Calculated properties

crystal & symmetry & case & theory & result \\
\hline
CuAl2-type CuIn2 & I4/mcm & - & optB86b-vdW & density of states within about 0.2 eV of the Fermi level 0.383 states/eV per atom \\
monoclinic SrZnWO$_{5}$ & C2/c & - & GGA-PBEsol & calculated band gap 2.6 eV \\
tetragonal BaZnSi$_{3}$ & I$\bar{4}$m2 & in the BaZnAl$_{3}$ lattice & HSE06 & density of states within about 0.2 eV of the Fermi level 0.402 states/eV per atom \\
monoclinic Ba$_{2}$CuNiO$_{4}$ & C2/m & -3% (001) biaxial strain & GGA-PBEsol & lowest optical phonon at the zone centre (negative if imaginary) 31.06 cm⁻¹ \\